Computed values

Crystal	System	Functional	Remark	O 1s XPS binding energy referred to the vacuum level of the surface before adsorption and calibrated to a single measured peak [eV]	ΔBE(O 1s) vs. the substrate peak [eV]
OH-terminated amorphous Al2O3 (7.2 OH nm⁻²)	surface O atom (bonded to 3 Al; accepting an H bond from O; 3.0 Å below the adsorbate-free surface's top heavy atom) beside intact adsorbed SiF4, coverage 0.90 per nm²	PBEsol ΔSCF on r2SCAN+rVV10 geometries	its lab check passed, but had no case like this; one small patch, and a learned potential made the glass; the surface is metastable, as it has a lower form; a bond of the surface opens	536.13	0.08